Calculated properties

compound; space group; functional; magnetization M [Bohr magnetons per atom]
Cr3CP; Cmcm, No. 63; DFT (r2SCAN); 0.70